According to GGA-PBEsol, Na₂HfTeO₆ in R3̄, rhombohedral has a static εr of 24.6.